DFT results

the reaction ZrCp2Cl* → ZrCpCl* + (Cp)* on Al-terminated D023-ZrAl3(110) by harmonic transition-state theory on rev-vdW-DF2 (remark: this method missed its lab check on barriers; the barrier may be far too high, as the path may not begin at the reactant's lowest pose) -> log10 k_f(200 °C) in s⁻¹ 5.6, log10 k_f(300 °C) in s⁻¹ 6.9, log10 k_f(400 °C) in s⁻¹ 7.9, log10 of the reverse rate constant in s⁻¹ at 300 °C, per site at unit coverages 3.9
acac* + H2O* → Hacac* + OH* on Rh(100), Hacac: acetylacetone (enol), acac: acetylacetonate by harmonic transition-state theory on RPBE//rev-vdW-DF2 -> 200 °C forward rate constant per site at unit coverages, log10(k/s⁻¹) 6.2, 300 °C forward rate constant per site at unit coverages, log10(k/s⁻¹) 6.9, 400 °C forward rate constant per site at unit coverages, log10(k/s⁻¹) 7.4, log10 of the reverse rate constant in s⁻¹ at 300 °C, per site at unit coverages 8.0
H-elimination step cyclo[C(CF3)CHC(CF3)OSiHO]* → cyclo[C(CF3)CHC(CF3)OSiO]* + H* on an Ir(111) slab by harmonic transition-state theory on rev-vdW-DF2 (remark: this method missed its lab check on barriers; the saddle is mainly another motion than the bond's breaking) -> log10 k_f(200 °C) in s⁻¹ 5.4, log10 k_f(300 °C) in s⁻¹ 6.8, log10 k_f(400 °C) in s⁻¹ 7.8, log10 of the reverse rate constant in s⁻¹ at 300 °C, per site at unit coverages 7.6
the reaction SiHCl3* → SiHCl2* + Cl* on Si-terminated MnP-type RhSi(011) (axes b < a < c) precovered with 20.2 Rh per nm², 1.58 nm² cell by harmonic transition-state theory on rev-vdW-DF2 (remark: this method missed its lab check on clean surfaces' barriers; an adsorbed state may be short-lived; it may split as it lands; the saddle is mainly another motion than the bond's breaking) -> log10 k_f(200 °C) in s⁻¹ 11.3, log10 k_f(300 °C) in s⁻¹ 11.5, log10 k_f(400 °C) in s⁻¹ 11.7
reaction Al(EtCp)(CH3)* → Al(EtCp)* + CH3* on Al/Ir-terminated IrAl(110) by harmonic transition-state theory on rev-vdW-DF2 (remark: this method missed its lab check on barriers; an adsorbate's ring lies on the surface, and has nearly left its metal; close to its periodic image, so may depend on the cell's size; a lower path, on which other bonds change too, may exist; a much lower path may exist) -> log10 k_f(200 °C) in s⁻¹ -6.7, log10 k_f(300 °C) in s⁻¹ -3.5, log10 k_f(400 °C) in s⁻¹ -1.3
reaction NiCp(NO)* → Ni(NO)* + (Cp)* on Ni-terminated δ-Ni2Si(100) (axes b < a < c) precovered with 22.9 Ni per nm², cell cross-section 1.05 nm^2 by harmonic transition-state theory on r²SCAN+rVV10//rev-vdW-DF2 (remark: the same calculation in rev-vdW-DF2 missed its lab check on clean surfaces' barriers; may include the slab's own magnetism; the saddle has no imaginary mode on a rigid slab; may be too fast, as any rise to the separated fragments isn't counted) -> log10 k_f(200 °C) in s⁻¹ 10.2, log10 k_f(300 °C) in s⁻¹ 10.7, log10 k_f(400 °C) in s⁻¹ 11.0
surface reaction CHCHCHCHCH(ads) + O(ads) → CHCHCHCHC(ads) + OH(ads) on Pt(111) by harmonic transition-state theory on rev-vdW-DF2 (remark: this method missed its lab check on barriers) -> 200 °C forward rate constant per site at unit coverages, log10(k/s⁻¹) 0.8, 300 °C forward rate constant per site at unit coverages, log10(k/s⁻¹) 3.0, 400 °C forward rate constant per site at unit coverages, log10(k/s⁻¹) 4.5, log10 of the reverse rate constant in s⁻¹ at 300 °C, per site at unit coverages 1.9
Ta(CH3O)4N* decomposition to Ta(CH3O)4* + N* on the N termination of ε-TaN(10-11) by harmonic transition-state theory on rev-vdW-DF2 (remark: this method missed its lab check on barriers; the saddle has no imaginary mode on a rigid slab; the barrier may be too low, as DFT didn't follow the whole path) -> log10 k_f(200 °C) in s⁻¹ 5.2, log10 k_f(300 °C) in s⁻¹ 6.5, log10 k_f(400 °C) in s⁻¹ 7.5, log10 of the reverse rate constant in s⁻¹ at 300 °C, per site at unit coverages 5.6
the reaction Hf(NH2)I3* → HfI3* + NH2* on Hf/N-terminated HfN(100) by harmonic transition-state theory on optB88-vdW//rev-vdW-DF2 (remark: the same calculation in rev-vdW-DF2 missed its lab check on barriers) -> log10 k_f(200 °C) in s⁻¹ -1.8, log10 k_f(300 °C) in s⁻¹ 0.8, log10 k_f(400 °C) in s⁻¹ 2.6, log10 of the reverse rate constant in s⁻¹ at 300 °C, per site at unit coverages 11.7
reaction Ni(acac)* → Ni(CH3C(O)CHC(CH2)O)* + H* on Al-terminated NiAl(100), acac: acetylacetonate by harmonic transition-state theory on rev-vdW-DF2 (remark: this method missed its lab check on barriers) -> log10 k_f(200 °C) in s⁻¹ 5.7, log10 k_f(300 °C) in s⁻¹ 6.8, log10 k_f(400 °C) in s⁻¹ 7.6, log10 of the reverse rate constant in s⁻¹ at 300 °C, per site at unit coverages -1.3
acac-release step BH2OC(CH3)(CHC(CH3)(O))* ⟶ acac* + BH2* at the Ni(111) surface, acac: acetylacetonate by harmonic transition-state theory on rev-vdW-DF2 (remark: this method missed its lab check on barriers; a lower, chelated state may have been missed) -> log10 k_f(200 °C) in s⁻¹ 4.7, log10 k_f(300 °C) in s⁻¹ 6.2, log10 k_f(400 °C) in s⁻¹ 7.3
reaction Si3H8* → SiH3SiH2* + SiH3* on Ru/Si-terminated CsCl-type RuSi(110) precovered with 2.1 tmm per nm², 0.97 nm² cell, tmm: trimethylenemethane by harmonic transition-state theory on RPBE//rev-vdW-DF2 (remark: an adsorbate has partly split; it may split as it lands; the barrier may be far too high, as the path may not begin at the reactant's lowest pose; the layer rearranges into a higher form than its reference, and a lower one may exist) -> log10 k_f(200 °C) in s⁻¹ -2.8, log10 k_f(300 °C) in s⁻¹ 0.1, log10 k_f(400 °C) in s⁻¹ 2.3
the reaction N2O* → N2* + O* on Ru(0001) precovered with 1.3 hfac per nm², 1.59 nm² cell, hfac: hexafluoroacetylacetonate by harmonic transition-state theory on rev-vdW-DF2 (remark: this method missed its lab check on clean surfaces' barriers) -> log10 k_f(200 °C) in s⁻¹ 11.3, log10 k_f(300 °C) in s⁻¹ 11.6, log10 k_f(400 °C) in s⁻¹ 11.7, log10 of the reverse rate constant in s⁻¹ at 300 °C, per site at unit coverages -15.2, log10 of the unblocked reaction probability per gas-surface encounter at 300 °C (no blocking by the layer) 0.0
elementary step Si3H8* → SiH3SiH2SiH2* + H* on the Si termination of NbSi2(10-12) at 6.5 nm⁻² Br precoverage, cell cross-section 1.53 nm^2 by harmonic transition-state theory on r²SCAN+rVV10//rev-vdW-DF2 (remark: the same calculation in rev-vdW-DF2 missed its lab check on clean surfaces' barriers; the surface itself rearranges; an adsorbed state may be short-lived; the layer rearranges into a higher form than its reference, and a lower one may exist; the barrier may be far too high, as the top wasn't joined to the reactant; getting through the layer probably has a higher barrier; no saddle, as the path falls straight to the products) -> log10 k_f(200 °C) in s⁻¹ 6.6, log10 k_f(300 °C) in s⁻¹ 7.4, log10 k_f(400 °C) in s⁻¹ 7.9, log10 of the reverse rate constant in s⁻¹ at 300 °C, per site at unit coverages 7.0
CN_ad → C_ad + N_ad on Co/Si-terminated CoSi2(110) by harmonic transition-state theory on optB88-vdW//rev-vdW-DF2 (remark: the same calculation in rev-vdW-DF2 missed its lab check on barriers) -> log10 k_f(200 °C) in s⁻¹ -0.5, log10 k_f(300 °C) in s⁻¹ 1.8, log10 k_f(400 °C) in s⁻¹ 3.4, log10 of the reverse rate constant in s⁻¹ at 300 °C, per site at unit coverages 4.1
the reaction N2H4* + I* → NH2NH* + HI* on Mo(110) precovered with 5.3 I per nm², 1.12 nm² cell by harmonic transition-state theory on rev-vdW-DF2 (remark: this method missed its lab check on clean surfaces' barriers; the layer rearranges into a higher form than its reference, and a lower one may exist; the barrier may be too high, as the path starts above the reactants' lowest state) -> 200 °C forward rate constant per site at unit coverages, log10(k/s⁻¹) -3.3, 300 °C forward rate constant per site at unit coverages, log10(k/s⁻¹) -0.3, 400 °C forward rate constant per site at unit coverages, log10(k/s⁻¹) 1.7
the reaction CHOH* → HCO* + H* on Si-terminated HfSi(210) (axes b < c < a) by harmonic transition-state theory on rev-vdW-DF2 (remark: this method missed its lab check on barriers) -> log10 k_f(200 °C) in s⁻¹ 6.5, log10 k_f(300 °C) in s⁻¹ 7.7, log10 k_f(400 °C) in s⁻¹ 8.4, log10 of the reverse rate constant in s⁻¹ at 300 °C, per site at unit coverages 2.1
reaction NiCp2* → Ni(Cp)* + (Cp)* on Ni/Si-terminated NiSi(111) precovered with 3.9 I per nm², cell cross-section 1.54 nm^2 by harmonic transition-state theory on r²SCAN+rVV10//rev-vdW-DF2 (remark: the same calculation in rev-vdW-DF2 missed its lab check on clean surfaces' barriers; the layer rearranges into a higher form than its reference, and a lower one may exist; DFT didn't follow the whole path; may be too fast, as any rise to the separated fragments isn't counted) -> log10 k_f(200 °C) in s⁻¹ -0.5, log10 k_f(300 °C) in s⁻¹ 1.9, log10 k_f(400 °C) in s⁻¹ 3.5
MoF5* → MoF4* + F* over Si-terminated tetragonal MoSi2(112) in the presence of 6.5 CH3 per nm², cell cross-section 1.24 nm^2 by harmonic transition-state theory on RPBE//rev-vdW-DF2 (remark: the surface itself rearranges; the layer rearranges into a higher form than its reference, and a lower one may exist; the layer has a lower arrangement that the search missed; the saddle has no imaginary mode on a rigid slab; may include a further rebuilding of the surface; may be too fast, as any rise to the separated fragments isn't counted; the reactant is unbound in this method, so this means little) -> log10 k_f(200 °C) in s⁻¹ 7.6, log10 k_f(300 °C) in s⁻¹ 8.4, log10 k_f(400 °C) in s⁻¹ 9.0
step cyclo[CH(SiI2)CHCHCHCH]* → (C5H5)* + SiI2* on Si/Ti-terminated C54-TiSi2(131) (axes a < b < c) by harmonic transition-state theory on r²SCAN+rVV10//rev-vdW-DF2 (remark: the same calculation in rev-vdW-DF2 missed its lab check on barriers) -> log10 k_f(200 °C) in s⁻¹ 5.2, log10 k_f(300 °C) in s⁻¹ 6.6, log10 k_f(400 °C) in s⁻¹ 7.7, log10 of the reverse rate constant in s⁻¹ at 300 °C, per site at unit coverages 0.6
HCN* dissociating to CN* + H* on Al/Cu-terminated θ-CuAl2(101) by harmonic transition-state theory on r²SCAN+rVV10//rev-vdW-DF2 (remark: the same calculation in rev-vdW-DF2 missed its lab check on barriers; a much lower path may exist) -> log10 k_f(200 °C) in s⁻¹ 1.2, log10 k_f(300 °C) in s⁻¹ 3.6, log10 k_f(400 °C) in s⁻¹ 5.2, log10 of the reverse rate constant in s⁻¹ at 300 °C, per site at unit coverages 2.9, log10 γ at 300 °C, γ = reaction probability per gas-surface collision -0.4
surface reaction Al(N(CH3)2)2F(ads) → Al(N(CH3)2)2(ads) + F(ads) on RuAl(110) with mixed Al/Ru termination by harmonic transition-state theory on RPBE//rev-vdW-DF2 -> log10 k_f(200 °C) in s⁻¹ 1.0, log10 k_f(300 °C) in s⁻¹ 3.2, log10 k_f(400 °C) in s⁻¹ 4.8, log10 of the reverse rate constant in s⁻¹ at 300 °C, per site at unit coverages 13.1, log10 γ at 300 °C, γ = reaction probability per gas-surface collision -6.6
reaction Ti(N(CH3)2)3(Cp)* + H* → Ti(N(CH3)2)2(Cp)* + HN(CH3)2* on Si-terminated TiSi(210) (axes b < c < a) by harmonic transition-state theory on optB88-vdW//rev-vdW-DF2 (remark: the same calculation in rev-vdW-DF2 missed its lab check on barriers; only an estimate, as no saddle converged; further bonds break past the saddle) -> 200 °C forward rate constant per site at unit coverages, log10(k/s⁻¹) -1.3, 300 °C forward rate constant per site at unit coverages, log10(k/s⁻¹) 1.1, 400 °C forward rate constant per site at unit coverages, log10(k/s⁻¹) 2.8, log10 of the reverse rate constant in s⁻¹ at 300 °C, per site at unit coverages -9.9
elementary step SiCl2CH3* → SiClCH3* + Cl* at the Si/Ti-terminated (0001) surface of Ti5Si3 by harmonic transition-state theory on RPBE//rev-vdW-DF2 (remark: the program warned about an electronic state; no saddle was found on the path) -> log10 k_f(200 °C) in s⁻¹ 8.9, log10 k_f(300 °C) in s⁻¹ 9.9, log10 k_f(400 °C) in s⁻¹ 10.6, log10 of the reverse rate constant in s⁻¹ at 300 °C, per site at unit coverages 1.3